one Pb atom on free-standing pristine monolayer 1T-PtSe2
functional: rev-vdW-DF2 on r2SCAN+rVV10 geometries
remark: the same calculation in r2SCAN+rVV10 missed its lab check; may not be converged
binding energy at the most stable site, relative to the free atom (positive = bound): 1.85 eV
energy of the transition state for crossing the sheet, with the free atom as zero: 0.67 eV

one Fe atom on substrate-free monolayer 1H-WS2 with one vacant W site
functional: r2SCAN+rVV10
remark: this method missed its lab check
binding energy at the most stable site, relative to the free atom (positive = bound): 8.41 eV
energy change on moving one Fe atom from the bulk to its most stable site: -3.53 eV
energy relative to an adatom on the pristine sheet at its deepest site: -6.76 eV

Cu (#225), In-Pt complex formed by replacing two Cu atoms with one In and one Pt, periodic simulation cell of 108 sites
functional: r2SCAN meta-GGA
remark: this method missed its lab check on indium's pairs in Cu and Ag
binding energy (most stable structure identified, positive for attraction and negative for repulsion): 0.036 eV

one H atom on free-standing graphene with a six-atom hole (one ring) whose 6 rim atoms are replaced by N
functional: HSE06-D3(BJ) on r2SCAN+rVV10 geometries
remark: barely checked against measurements
binding energy at the most stable site (relative to the free atom, positive if bound): 3.35 eV
energy relative to ½ H2 (at its deepest site): -1.09 eV
energy relative to an adatom on the pristine sheet (at its deepest site): -2.58 eV

one Y atom on free-standing graphene with a four-atom hole (one C and its three neighbours) whose 6 rim atoms each carry one H
functional: r2SCAN+rVV10
remark: this method missed its lab check
binding energy at the most stable site, relative to the free atom (positive = bound): 3.67 eV
energy of the transition state for crossing the sheet, with the free atom as zero: -3.22 eV
energy change on moving one Y atom from the bulk to its most stable site: 0.67 eV
saddle-point energy for Y permeation through the sheet, relative to bulk Y: 1.11 eV
energy relative to an adatom on the pristine sheet at its deepest site: -1.92 eV
energy at the through-sheet saddle point with respect to an adatom on the defect-free sheet: -1.47 eV

single-atom Fe on a free-standing graphene monolayer with a C divacancy
functional: RPBE on r2SCAN+rVV10 geometries
remark: the same calculation in r2SCAN+rVV10 missed its lab check
binding energy at the most stable site, relative to the free atom (positive = bound): 4.67 eV
energy relative to an adatom on the pristine sheet at its deepest site: -4.69 eV

single Co atom on freestanding graphene with a V3 defect
functional: RPBE on r2SCAN+rVV10 geometries
remark: the same calculation in r2SCAN+rVV10 missed its lab check
binding energy at the most stable site, relative to the free atom (positive = bound): 5.22 eV
energy of the transition state for crossing the sheet, with the free atom as zero: -5.23 eV
energy relative to an adatom on the pristine sheet at its deepest site: -5.08 eV
energy at the through-sheet saddle point with respect to an adatom on the defect-free sheet: -5.09 eV

one Cr atom on free-standing nanoporous graphene with a pore made by removing one carbon hexagon, its 6 rim atoms replaced by O
functional: RPBE on r2SCAN+rVV10 geometries
remark: the same calculation in r2SCAN+rVV10 missed its lab check
binding energy at the most stable site, relative to the free atom (positive = bound): 0.85 eV
energy relative to an adatom on the pristine sheet at its deepest site: -0.89 eV

single Sb atom on free-standing monolayer 1H-WSe2 with a V_WSe3 vacancy complex (one W and three neighbouring Se, cut from the upper face)
functional: rev-vdW-DF2 on r2SCAN+rVV10 geometries
remark: the same calculation in r2SCAN+rVV10 missed its lab check
binding energy at the most stable site, relative to the free atom (positive = bound): 2.85 eV
energy of the transition state for crossing the sheet, with the free atom as zero: -1.71 eV
energy relative to an adatom on the pristine sheet at its deepest site: -2.56 eV
energy at the through-sheet saddle point with respect to an adatom on the defect-free sheet: -1.42 eV

Ca/1H-MoS2 free-standing monolayer with two adjacent top-face S monovacancies (one Ca atom)
functional: r2SCAN+rVV10
remark: this method missed its lab check; a site away from the opening is lower
binding energy at the most stable site, relative to the free atom (positive = bound): 4.23 eV
energy change on moving one Ca atom from the bulk to its most stable site: -1.99 eV
energy relative to an adatom on the pristine sheet at its deepest site: -2.47 eV

single Li adatom on free-standing pristine monolayer 1H-MoS2 under 4% biaxial tensile strain
functional: RPBE on r2SCAN+rVV10 geometries
remark: the same calculation in r2SCAN+rVV10 missed its lab check
binding energy at the most stable site, relative to the free atom (positive = bound): 2.01 eV
energy of the transition state for crossing the sheet, with the free atom as zero: 1.53 eV

single Na atom on suspended single-layer 1T-TiS2 with one V_S in the top face
functional: RPBE on r2SCAN+rVV10 geometries
remark: the same calculation in r2SCAN+rVV10 missed its lab check
binding energy at the most stable site, relative to the free atom (positive = bound): 2.50 eV
energy of the transition state for crossing the sheet, with the free atom as zero: 1.26 eV
energy relative to an adatom on the pristine sheet at its deepest site: 0.09 eV
energy at the through-sheet saddle point with respect to an adatom on the defect-free sheet: 3.85 eV